Crystal; Case; Functional; Remark; Broken back-bond count per simulation cell
α-cristobalite SiO2(101) with 4.9 F per nm², after replacing 3.7 O per nm² by 2 F each; 1.63 nm² cell; r2SCAN+rVV10; -; 0.0
initially bare monoclinic HfO2(-111), after replacing 3.1 O per nm² by 2 Cl each; 1.31 nm² cell; r2SCAN+rVV10; -; 0.0
AlN(10-10) (initially clean) + 9.7 HBr(ads) per nm²; 0.93 nm² surface cell; r2SCAN+rVV10; a rebuilt layer, which a real surface needn't reach; 3
initially clean w-ZnO(10-10) after exchanging 3.0 O per nm² for 2 F each; 1.34 nm² surface cell; r2SCAN+rVV10; -; 0.0
I-covered Cu(111) at a coverage of 1.5 I atoms/nm², starting from the clean surface; 0.66 nm² surface cell; r2SCAN+rVV10; -; 0.0
surface obtained from bare rutile TiO₂(110) by removing 5.2 O per nm² and incorporating 2 F for every O lost; 1.15 nm² surface cell; r2SCAN+rVV10; sensitive to the slab's thickness; 0.0
Cl-covered InP(110) at a coverage of 2.7 Cl atoms/nm², starting from the clean surface; 1.47 nm² surface cell; r2SCAN+rVV10; a rebuilt layer, which a real surface needn't reach; 2
a rearranged form of fluorinated monoclinic ZrO2(-111), with F, after adsorbing 3.0 HF per nm²; 1.33 nm² cell; r2SCAN+rVV10; a rebuilt layer, which a real surface needn't reach; 2
a rearranged form of amorphous InGaZnO4 with OH, after adsorbing 1.7 HF per nm²; 1.16 nm² cell; r2SCAN+rVV10; "a rebuilt layer, which a real surface needn't reach; one patch of a glass that a learned potential made"; 1
(0001) surface of α-Al₂O₃ with 10.2 HF per nm² adsorbed on the clean surface; 1.37 nm² surface cell; r2SCAN+rVV10; a rebuilt layer, which a real surface needn't reach; 12
initially bare RuAl(110), after adsorbing 8.0 F per nm²; 1.00 nm² cell; r2SCAN+rVV10; "a rebuilt layer, which a real surface needn't reach; r2SCAN+rVV10's magnetism here may be an artefact"; 28
initially clean β-Si₃N₄(10-10) with 2.3 N/nm² replaced by Cl (3 Cl per N); 1.32 nm² surface cell; r2SCAN+rVV10; a rebuilt layer, which a real surface needn't reach; 3
initially bare Ge(100), with buckled dimers (p(2×2)), after adsorbing 4.7 HF per nm²; 1.28 nm² cell; r2SCAN+rVV10; a rebuilt layer, which a real surface needn't reach; 2
S-covered NiAl(110) at a coverage of 1.1 S atoms/nm², starting from the clean surface; 0.92 nm² surface cell; r2SCAN+rVV10; -; 0.0
single-layer MoS₂ with 5.7 adsorbed F atoms per nm²; 1.40 nm² surface cell; r2SCAN+rVV10; "a rebuilt layer, which a real surface needn't reach; its electronic state is in doubt"; 8
S-covered Al(111) at a coverage of 10.9 S atoms/nm², starting from the clean surface; 0.83 nm² surface cell; r2SCAN+rVV10; a rebuilt layer, which a real surface needn't reach; 45
initially unpassivated, dimerized diamond (100) in the symmetric (2×1) structure, after adsorbing 11.9 hydrogen atoms per nm²; 1.01 nm² surface cell; r2SCAN+rVV10; r2SCAN+rVV10's magnetism here may be an artefact; 0.0
hydroxylated (0001) face of hexagonal-phase La₂O₃ in a rearranged configuration with OH, after adsorbing 6.7 molecules of HF per square nanometer; 1.20 nm² surface cell; r2SCAN+rVV10; a rebuilt layer, which a real surface needn't reach; 15
Cl-covered Ag(100) at a coverage of 6.0 Cl atoms/nm², starting from the clean surface; 1.33 nm² surface cell; r2SCAN+rVV10; -; 0.0
Cl-covered GaAs(110) at a coverage of 13.3 Cl atoms/nm², starting from the clean surface; 1.35 nm² surface cell; r2SCAN+rVV10; a rebuilt layer, which a real surface needn't reach; 18
hydroxylated β-Ga₂O₃(010) (terminal OH: 5.8 nm⁻², bridging OH: 5.8 nm⁻²) after 2.9 OH → Br substitutions per nm²; 1.37 nm² surface cell; r2SCAN+rVV10; -; 0.0
(111)-oriented bixbyite In₂O₃ hydroxylated to 3.4 bridging OH per nm² and then covered with 0.6 adsorbed HF per nm²; 1.78 nm² surface cell; r2SCAN+rVV10; -; 0.0
Si0.5Ge0.5(100)-(2×1), with one H on each dimer atom, after replacing 3.3 H per nm² by Cl; 1.23 nm² cell; r2SCAN+rVV10; one random arrangement of the alloy; 0.0
N-covered Mo(100) at a coverage of 15.2 N atoms/nm², starting from the clean surface; 0.79 nm² surface cell; r2SCAN+rVV10; "a rebuilt layer, which a real surface needn't reach; r2SCAN+rVV10's magnetism here may be an artefact"; 11